| compound | symmetry | theory | result |
|---|---|---|---|
| tetragonal Ti<sub>2</sub>VPd | P4/mmm, no. 123 | r2SCAN | average partial charge on titanium by Bader partitioning 0.98 e; average partial charge on vanadium by Bader partitioning -0.47 e; average partial charge on palladium by Bader partitioning -1.49 e |
| ULi2Rb2Se4 | C2/m | r2SCAN+rVV10 | average partial charge on rubidium by Bader partitioning 0.80 e; average partial charge on lithium by Bader partitioning 0.87 e; average partial charge on uranium by Bader partitioning 1.99 e; average partial charge on selenium by Bader partitioning -1.33 e |
| AlCoCuO4 | P41 | r2SCAN+U | average partial charge on copper by Bader partitioning 1.24 e; average partial charge on cobalt by Bader partitioning 1.50 e; average partial charge on aluminum by Bader partitioning 2.58 e; average partial charge on oxygen by Bader partitioning -1.33 e |
| RbBeInCl4 | P21/m | r2SCAN+rVV10 | average partial charge on rubidium by Bader partitioning 0.86 e; average partial charge on beryllium by Bader partitioning 1.72 e; average partial charge on indium by Bader partitioning 0.82 e; average partial charge on chlorine by Bader partitioning -0.85 e |
| KCrMo2O8 | P-3m1 | r2SCAN+U | average partial charge on potassium by Bader partitioning 0.89 e; average partial charge on chromium by Bader partitioning 2.01 e; average partial charge on molybdenum by Bader partitioning 2.78 e; average partial charge on oxygen by Bader partitioning -1.06 e |
| Sc2CoGaC | P4/mmm | r2SCAN | average partial charge on scandium by Bader partitioning 1.58 e; average partial charge on cobalt by Bader partitioning -0.01 e; average partial charge on gallium by Bader partitioning -1.35 e; average partial charge on carbon by Bader partitioning -1.81 e |
| monoclinic CaYAuSe<sub>3</sub> | P2<sub>1</sub>/m, no. 11 | r2SCAN | average partial charge on calcium by Bader partitioning 1.52 e; average partial charge on yttrium by Bader partitioning 1.95 e; average partial charge on gold by Bader partitioning -0.20 e; average partial charge on selenium by Bader partitioning -1.09 e |
| clinoferrosilite (FeSiO<sub>3</sub>) | - | r2SCAN+U | average partial charge on iron by Bader partitioning 1.51 e; average partial charge on silicon by Bader partitioning 3.32 e; average partial charge on oxygen by Bader partitioning -1.61 e |
| tetragonal Ru<sub>2</sub>Rh<sub>9</sub>Pt | P4/mmm, no. 123 | r2SCAN | average partial charge on ruthenium by Bader partitioning 0.23 e; average partial charge on rhodium by Bader partitioning -0.01 e; average partial charge on platinum by Bader partitioning -0.35 e |
| monoclinic LaPdAu<sub>11</sub> | C2/m, no. 12 | r2SCAN | average partial charge on lanthanum by Bader partitioning 1.86 e; average partial charge on palladium by Bader partitioning -0.02 e; average partial charge on gold by Bader partitioning -0.17 e |
| cubic HfTiMnRu | F-43m, no. 216 | r2SCAN | average partial charge on hafnium by Bader partitioning 1.33 e; average partial charge on titanium by Bader partitioning 1.31 e; average partial charge on manganese by Bader partitioning -0.72 e; average partial charge on ruthenium by Bader partitioning -1.91 e |
| La2Pd17 | R-3m | r2SCAN | average partial charge on lanthanum by Bader partitioning 1.73 e; average partial charge on palladium by Bader partitioning -0.20 e |